Calculated properties

4H-SiC(000-1) with one H per top C atom, after an uptake of 3.1 HCl nm⁻², 0.98 nm² supercell
functional: r2SCAN+rVV10
remark: a rebuilt layer, which a real surface needn't reach; on the hexagonally stacked one of this polytype's two terraces; this method missed its lab check on level shifts
E$_{vac}$(modified) − E$_{vac}$(unmodified), each relative to the potential deep in the slab: 0.89 eV